Computed values

We ran DFT (PBEsol) on the (110) zinc-blende SnGe surface (H-passivated thin film, t = 8.6 Å) and found that its VBM depth below vacuum is 4.46 eV.